Simulation summary

We ran r²SCAN + SOC on CB electrons in monoclinic TaS4 in No. 15 (remark: The undoped crystal's own electrons and holes change the coefficient by 10 μV/K or more up to 10¹⁸ per cm³ at 600 K and up to 10¹⁹ at 900 K, and the second set's often at heavier doping and lower temperature too. Those values hang on the gap, and on giving electrons and holes the same relaxation time. r2SCAN usually makes a gap too narrow. HSE06 gives these bands a gap of 1.29 eV) and found that its peak thermoelectric power factor per relaxation time at 300 K is 9.9 ×10¹⁰ W/(m K² s), its peak thermoelectric power factor per relaxation time at 600 K is 29 ×10¹⁰ W/(m K² s) and its peak thermoelectric power factor per relaxation time at 900 K is 42 ×10¹⁰ W/(m K² s).